Computed values

According to LAK on r²SCAN geometries, an O atom (bonded to 3 Ga; 3.51 Å from the defect) at interstitial H (charge -1; as a hydroxyl; nearest metals Ga at 2.3 Å, Ga at 2.4 Å, Ga at 2.6 Å, Ga at 2.7 Å and Ga at 2.8 Å) in amorphous In-Ga-Zn-O (In:Ga:Zn = 1:4:1) (remark: such values missed their lab check; a learned potential made the glass; metals trap two of the electrons, and in HSE06 such forms are almost never as stable as charge +1; includes a lasting rearrangement of the glass) has a quadrupole coupling C_Q of ¹⁷O of 3.28 MHz.

At the HSE06 level, a Lu–C defect pair (Lu$_{\mathrm{Hf}}$–C$_{\mathrm{O}}$) in monoclinic hafnium oxide (P2$_{1}$/c, monoclinic) (energetically preferred configuration in each charge state) (remark: not checked against measurements) shows a relaxation volume (charge +2, Fermi level at the valence band top) of 2.9 Å³ and a relaxation volume (charge +2, Fermi level at the conduction band bottom) of 3.0 Å³.

At the r²SCAN+rVV10//rev-vdW-DF2 level, the reaction Mo((CH3)3CN)2(N(CH3)2)2(g) + 12 O2(g) → Mo(s) + 12 CO2(g) + 15 H2(g) + 2 N2(g) (remark: this method missed its lab check, putting depositions too far uphill) shows an electronic reaction energy of -39.74 eV, a reaction free energy with each gas at 1 bar (200 °C) of -51.56 eV, a reaction free energy with each gas at 1 bar (300 °C) of -53.46 eV and a reaction free energy with each gas at 1 bar (400 °C) of -55.40 eV.

At the CCSD(T)//ωB97X-D3(BJ) level, the gas-phase dissociative ionization e⁻ + RuCpH(CO) → RuH(CO)⁺ + Cp + 2 e⁻ (remark: not checked against measurements; a large triples correction) shows a thermochemical threshold energy at 0 K of 12.07 eV.

According to r²SCAN+rVV10 on rescaled rev-vdW-DF2 geometries, Sb substituting for one Ni atom in the outermost layer of the ferromagnetic Ni(111) surface (remark: the same calculation in rev-vdW-DF2 missed its lab check on pure metals) has a substitution energy (Sb taken from gaseous SbH3 minus 3/2 H2, Ni returned to ferromagnetic solid Ni) of -3.11 eV and a segregation energy (from the like site 4.0 Å deep, negative if this site is favored) of -1.90 eV.

According to PBEsol on HSE06 geometries, Ga on Mg's site next to Ti on Mg's site in MgO (Fm-3m) (charge 0, spin 1/2, about C2v symmetry, nucleus: O with 5 Mg at 2.09 to 2.13 Å and 1 Ti at 2.34 Å, 2.34 Å from the atom with the most spin, mean of 2 alike) (remark: this charge is never the stable one) has an isotropic ¹⁷O hyperfine coupling a of 0.80 MHz, an axial ¹⁷O hyperfine coupling b (A∥ = a + 2b) of -0.70 MHz, a quadrupole coupling eQVzz/h of ¹⁷O of -0.89 MHz and a net spin on the atom (in its Voronoi cell) of 0.006 electrons.

At the LAK with a full core hole on r²SCAN geometries level, an O atom (of a hydroxyl; neighbours In at 2.16 Å (which has 5 O), In at 2.29 Å (6 O), In at 2.46 Å (6 O); H at 0.972 Å; 0.97 Å from the defect) at interstitial H (charge +1; as a hydroxyl; nearest metals In at 2.7 Å, In at 2.7 Å, In at 2.7 Å, In at 3.2 Å and In at 3.2 Å) in amorphous In-Ga-Zn-O (In:Ga:Zn = 10:1:1) (1 eV smearing, energy calibration from the experimental ZnO peak position) (remark: such values missed their lab check; a learned potential made the glass; the structure isn't a minimum in HSE06) shows an onset of the O K-edge absorption (where the cross-section reaches 0.25 Mb) of 533.57 eV, a centroid of the O K-edge absorption (over 528 to 548 eV) of 539.05 eV, a peak energy of the O K-edge absorption (1st of 2 peaks) of 535.4 eV and a peak energy of the O K-edge absorption (2nd of 2 peaks) of 539.8 eV.

According to PBEsol ΔSCF on r²SCAN geometries, a B–Al defect pair (B$_{\mathrm{N}}$–Al$_{\mathrm{B}}$) in h-boron nitride (P6$_{3}$/mmc, hexagonal) (at the measured lattice, charge 0, atom: N with 2 B at 1.42 to 1.43 Å and 1 Al at 1.80 Å, 1.8 Å from the defect) (remark: such values missed their lab check) has a core-level N 1s binding-energy shift (relative to the perfect crystal) of -1.09 eV.

According to r²SCAN ΔSCF on r²SCAN+rVV10 geometries, a C atom (in C5H10O2; bonded to 4 C) of reacted tBuCOOH (turned into C6H13O2 (with CH3 from the slab, on Si)) on amorphous SiO2 with 2.1 OSiMe3 and 2.1 OH per nm² (coverage 0.69 per nm²) (remark: not checked against measurements; one small patch, and a learned potential made the glass; the surface is metastable, as it has a lower form; other products may be lower) has a core-level C 1s binding-energy shift (relative to C bonded to 4 C in gaseous tBuCOOH) of -1.64 eV, an initial-state part of the C 1s shift (relative to C bonded to 4 C in gaseous tBuCOOH) of -0.86 eV and a final-state (screening) part of the C 1s shift (relative to C bonded to 4 C in gaseous tBuCOOH) of -0.78 eV.

At the rev-vdW-DF2 level, S at a subsurface interstitial site of Pt(111) (S areal density 2.1 nm⁻², energetically preferred site between 2.15 and 4.3 Å deep) (remark: in this small cell a structure with slid planes lies lower) shows a height of S above the clean surface's top atoms of -3.19 Å, a distance from S to the nearest Pt of 2.23 Å and a Bader charge of S of 0.10 e.

At the PBEsol on HSE06 geometries level, a substitutional W atom in germanium (Ge) (at the measured lattice, charge -1, spin 1/2, about D2d symmetry, nucleus: Ge with 4 Ge at 2.45 Å, 6.18 Å from the atom with the most spin, mean of 8 alike) shows a net spin on the atom (in its Voronoi cell) of 0.000 electrons.

At the PBEsol (partly with r²SCAN force constants) + T-matrix and Boltzmann transport level, Ru on Si's site in 4H-SiC (P63mc) (4H polytype, hexagonal (h) Si site, charge +1, 1 unpaired electron, no free-carrier scattering, 1e20 defects/cm³) (remark: the same calculation in r2SCAN missed its lab check on dopants that give free carriers; the defect's scattering is probably a little low; leaves out scattering by the defect's spin or reorientation; rough, as its electronic state depends on the k-points; the force constants are rough; sensitive to a small gap between the defect's levels) shows a mean phonon-defect scattering rate (2 THz) of 1.1 ns⁻¹, a mean phonon-defect scattering rate (3 THz) of 14 ns⁻¹, a mean phonon-defect scattering rate (4 THz) of 400 ns⁻¹, a mean phonon-defect scattering rate (6 THz) of 120 ns⁻¹, a mean phonon-defect scattering rate (8 THz) of 82 ns⁻¹ and a mean phonon-defect scattering rate (12 THz) of 93 ns⁻¹.

According to r²SCAN+rVV10 on r²SCAN geometries, Au dissolved interstitially in amorphous silicon nitride SiN:H with 20% H (E$_{F}$ at midgap) (remark: not checked against measurements; the glass is a bond-switching model; no lower charge was tried) has a most stable charge state of -1 e.

According to r²SCAN, scandium trialuminide (Al$_{3}$Sc) (Pm-3m, cubic) (ordered fcc (L1_2), tensile axis ∥ [210], σ$_{ij}$ = 0 except for the axial component) has a Young's modulus (at small strain) of 196 GPa.

According to r²SCAN, a Zn atom (bonded to 4 O; 3.58 Å from the defect) at interstitial H (charge -1; as H on metal; nearest metals Ga at 1.6 Å, Ga at 2.0 Å, Ga at 2.9 Å, In at 3.0 Å and Zn at 3.3 Å) in amorphous In-Ga-Zn-O (In:Ga:Zn = 1:3:6) (remark: not checked against measurements; a learned potential made the glass; usually not the lowest form at this charge; without the cell's charged background, about 0.2 eV higher per unit of positive charge; with the core hole its sign may differ) has an initial-state Zn 1s binding-energy shift (relative to its element's mean in the defect-free film) of -0.18 eV and an initial-state Zn 1s binding-energy shift (relative to the same atom without the defect) of 0.23 eV.

According to LAK on r²SCAN geometries, an O atom (bonded to 3 In; 3.74 Å from the defect) at interstitial H (charge +1; as a hydroxyl; nearest metals Zn at 2.4 Å, In at 2.7 Å, In at 2.8 Å, In at 3.0 Å and In at 3.5 Å) in amorphous In-Zn oxide (In:Zn = 5:1) (remark: such values missed their lab check; a learned potential made the glass) has a quadrupole coupling C_Q of ¹⁷O of 4.98 MHz.